DFT results

Compound  Case  Method  Voronoi spin population of the atom [electrons]
c-Si  Al at an interstitial site (Al_i), charge +2, spin 1/2, about Td symmetry, nucleus: Si with 4 Si at 2.36 to 2.43 Å and 1 Al at 2.48 Å, 2.48 Å from the atom with the most spin, mean of 4 alike  r2SCAN on HSE06 geometries  0.024